Computed values

| crystal | space group | case | theory | remark | result |
|---|---|---|---|---|---|
| VAu8 | I4/mmm | (001) surface, 8.0 Å film | r2SCAN | not the ground state | work function 4.76 eV |
| Ir$_{2}$CaGe$_{2}$ | I4/mmm | neutral interstitial Ar, 25-atom supercell, elemental reference states | PBEsol | - | formation energy 6.65 eV |
| CaCo4In6 | I-42m | (100) surface, 9.9 Å film | HSE06 | - | computed band gap 0.00 eV |
| cubic BaSi$_{2}$ | - | Cd replacing Si, Cd doping level: 3.12% | r2SCAN | - | lattice constant a 6.760 Å; mean distance from the doped site to its 3 nearest neighbours 2.606 Å; change in volume per atom 0.892 % |
| Zr$_{8}$N$_{2}$O | C2/m | (010)-oriented surface, 7.6 Å thick layer | PBEsol | - | surface energy 2.20 J/m² |
| Hf3PtSe8 | C2/m | sheet, 2 layers | rVV10 | - | cleavage energy 0.41 J/m² |
| Np$_{3}$YH$_{8}$ | Pm$\bar{3}$m | - | LDA | - | formation energy -0.21 eV per atom |
| PdIrSr$_{2}$O$_{6}$ | P$\bar{1}$ | neutral interstitial Li, 30-atom supercell, elemental reference states | PBEsol | - | formation energy -2.55 eV |